We ran r2SCAN+rVV10 on ZnTmCsSe$_3$ (space group #63) and found that its rms displacement at 298 K (Cs, a) is 0.131 Å, its rms displacement at 298 K (Cs, b) is 0.126 Å, its rms displacement at 298 K (Cs, c) is 0.172 Å, its rms displacement at 298 K (Tm, a) is 0.087 Å, its rms displacement at 298 K (Tm, b) is 0.116 Å and its rms displacement at 298 K (Tm, c) is 0.089 Å.

When antiperovskite TlSm$_3$C is calculated with HSE06, the undoped carriers of each sign (300 K) is 5e+19 per cm³, the undoped carriers of each sign (600 K) is 1.3e+20 per cm³ and the undoped carriers of each sign (900 K) is 2.5e+20 per cm³.

When electrons in Cd3BeO4 (space group Pmn21) is calculated with r2SCAN + spin-orbit coupling (remark: The undoped crystal's own electrons and holes change the coefficient by 10 μV/K or more up to 10¹⁸ per cm³ at 900 K, and the second set's often at heavier doping and lower temperature too. Those values hang on the gap, and on giving electrons and holes the same relaxation time. r2SCAN usually makes a gap too narrow. HSE06 gives these bands a gap of 1.84 eV), the highest power factor over relaxation time (300 K) is 1.7 ×10¹⁰ W/(m K² s), the highest power factor over relaxation time (600 K) is 4.8 ×10¹⁰ W/(m K² s) and the highest power factor over relaxation time (900 K) is 8.7 ×10¹⁰ W/(m K² s).

We ran r2SCAN on BaSF (space group #12) and found that its highest polar longitudinal frequency is 337 cm-1.